DFT results

AlCTi2 MAX phase in No. 194 by a learned potential, quasi-harmonic to first order, on a structure that the potential relaxed and DFT didn't => coefficient of linear thermal expansion parallel to c at room temperature (machine learning force field) 7.1 ppm/°C; vs experiment: linear thermal expansion coefficient 10 10⁻⁶/K (211 MAX phase, along c, high-temperature diffraction)
MgCoNi2B2 in P6222 by a learned potential, quasi-harmonic to first order, on a structure that the potential relaxed and DFT didn't => coefficient of linear thermal expansion parallel to c at room temperature (machine learning force field) 7.5 ppm/°C
CRe3 in No. 194 by a learned potential, quasi-harmonic to first order, on a structure that the potential relaxed and DFT didn't => coefficient of linear thermal expansion parallel to c at room temperature (machine learning force field) 5.5 ppm/°C
RhIrAs in F-43m by a learned potential, quasi-harmonic to first order, on a structure that the potential relaxed and DFT didn't => coefficient of linear thermal expansion parallel to c at room temperature (machine learning force field) 7.4 ppm/°C
Lu2Ni3B6 in Cmmm by PET-OMat, quasi-harmonic to first order, on a structure that the potential relaxed and DFT didn't => coefficient of linear thermal expansion parallel to c at room temperature (machine learning force field) 14.0 ppm/°C
BaCo6Ni6B6 in R-3m by a learned potential, quasi-harmonic to first order, on a structure that the potential relaxed and DFT didn't => coefficient of linear thermal expansion parallel to c at room temperature (machine learning force field) 7.4 ppm/°C
B4CZr3 in No. 166 by a learned potential, quasi-harmonic to first order, on a structure that the potential relaxed and DFT didn't => coefficient of linear thermal expansion parallel to c at room temperature (machine learning force field) 5.8 ppm/°C
V5Ni4P4 in I4/m by a learned potential, quasi-harmonic to first order, on a structure that the potential relaxed and DFT didn't => coefficient of linear thermal expansion parallel to c at room temperature (machine learning force field) 11.2 ppm/°C
BaZn2Ge2O7 in Cmcm by a learned potential, quasi-harmonic to first order, on a structure that the potential relaxed and DFT didn't => coefficient of linear thermal expansion parallel to c at room temperature (machine learning force field) 12.8 ppm/°C
BaMgO5Tb2 in No. 71 by a learned potential, quasi-harmonic to first order, on a structure that the potential relaxed and DFT didn't => coefficient of linear thermal expansion parallel to c at room temperature (machine learning force field) 12.0 ppm/°C
NiSb3Ti2Zr3 in No. 193 by a learned potential, quasi-harmonic to first order, on a structure that the potential relaxed and DFT didn't => coefficient of linear thermal expansion parallel to c at room temperature (machine learning force field) 12.4 ppm/°C
GdCo4B4 in P42/nmc by a learned potential, quasi-harmonic to first order, on a structure that the potential relaxed and DFT didn't => coefficient of linear thermal expansion parallel to c at room temperature (machine learning force field) 6.5 ppm/°C
zirconium carbide in No. 225 by a learned potential, quasi-harmonic to first order, on a structure that the potential relaxed and DFT didn't => coefficient of linear thermal expansion parallel to c at room temperature (machine learning force field) 5.3 ppm/°C; vs experiment: linear thermal expansion coefficient 6.6 10⁻⁶/K (ceramic, mean up to this temperature)
Al4Be4P8Y in No. 164 by a learned potential, quasi-harmonic to first order, on a structure that the potential relaxed and DFT didn't => coefficient of linear thermal expansion parallel to c at room temperature (machine learning force field) 6.0 ppm/°C
La4Rh3 in No. 220 by a learned potential, quasi-harmonic to first order, on a structure that the potential relaxed and DFT didn't => coefficient of linear thermal expansion parallel to c at room temperature (machine learning force field) 11.0 ppm/°C
CoMnO3 in R-3 by a learned potential, quasi-harmonic to first order, on a structure that the potential relaxed and DFT didn't => coefficient of linear thermal expansion parallel to c at room temperature (machine learning force field) 8.5 ppm/°C
Y2Cu2In in P4/mbm by a learned potential, quasi-harmonic to first order, on a structure that the potential relaxed and DFT didn't => coefficient of linear thermal expansion parallel to c at room temperature (machine learning force field) 9.1 ppm/°C
AlB2-type zirconium diboride by a learned potential, quasi-harmonic to first order, on a structure that the potential relaxed and DFT didn't => coefficient of linear thermal expansion parallel to c at room temperature (machine learning force field) 5.6 ppm/°C; vs experiment: linear thermal expansion coefficient 5.9 10⁻⁶/K (hexagonal, along c, 298 to 1273 K)
BHgMgPd6 in No. 216 by a learned potential, quasi-harmonic to first order, on a structure that the potential relaxed and DFT didn't => coefficient of linear thermal expansion parallel to c at room temperature (machine learning force field) 11.0 ppm/°C
Pd3Al7 in Im-3m by a learned potential, quasi-harmonic to first order, on a structure that the potential relaxed and DFT didn't => coefficient of linear thermal expansion parallel to c at room temperature (machine learning force field) 8.8 ppm/°C
Co4LuY in No. 216 by a learned potential, quasi-harmonic to first order, on a structure that the potential relaxed and DFT didn't => coefficient of linear thermal expansion parallel to c at room temperature (machine learning force field) 12.3 ppm/°C
In3Ni2 in No. 164 by a learned potential, quasi-harmonic to first order, on a structure that the potential relaxed and DFT didn't => coefficient of linear thermal expansion parallel to c at room temperature (machine learning force field) 10.6 ppm/°C
Ge3Y5 in No. 193 by PET-OMAD, quasi-harmonic to first order, on a structure that the potential relaxed and DFT didn't => coefficient of linear thermal expansion parallel to c at room temperature (machine learning force field) 10.8 ppm/°C
BNb2P3Ti3 in No. 193 by a learned potential, quasi-harmonic to first order, on a structure that the potential relaxed and DFT didn't => coefficient of linear thermal expansion parallel to c at room temperature (machine learning force field) 16.1 ppm/°C
Ge4La2Pd3 in No. 63 by a learned potential, quasi-harmonic to first order, on a structure that the potential relaxed and DFT didn't => coefficient of linear thermal expansion parallel to c at room temperature (machine learning force field) 12.4 ppm/°C
B2Ir5SiZn2 in No. 127 by a learned potential, quasi-harmonic to first order, on a structure that the potential relaxed and DFT didn't => coefficient of linear thermal expansion parallel to c at room temperature (machine learning force field) 8.4 ppm/°C
HoGa2 in Imma by a learned potential, quasi-harmonic to first order, on a structure that the potential relaxed and DFT didn't => coefficient of linear thermal expansion parallel to c at room temperature (machine learning force field) 12.9 ppm/°C
Al9Os3Y2 in No. 63 by a learned potential, quasi-harmonic to first order, on a structure that the potential relaxed and DFT didn't => coefficient of linear thermal expansion parallel to c at room temperature (machine learning force field) 3.7 ppm/°C
BGa3Nb5 in No. 193 by a learned potential, quasi-harmonic to first order, on a structure that the potential relaxed and DFT didn't => coefficient of linear thermal expansion parallel to c at room temperature (machine learning force field) 6.8 ppm/°C
B3CoTi in No. 63 by a learned potential, quasi-harmonic to first order, on a structure that the potential relaxed and DFT didn't => coefficient of linear thermal expansion parallel to c at room temperature (machine learning force field) 4.9 ppm/°C
BMgPbPd6 in No. 216 by a learned potential, quasi-harmonic to first order, on a structure that the potential relaxed and DFT didn't => coefficient of linear thermal expansion parallel to c at room temperature (machine learning force field) 11.6 ppm/°C